Compound & System & Functional & Remark & Segregation energy from a substitutional site in bulk Al3Sc (negative if bound) [eV] \\
\hline
Al₃Sc (L12, Cu3Au structure type), Σ5 (310)[001] symmetric tilt GB, Mn on Al site & solute swapped for an Al atom 1.2 Å from the plane of the boundary, one per 1.06 nm² of boundary area & DFT-r2SCAN & not checked against measurements & -0.50 \\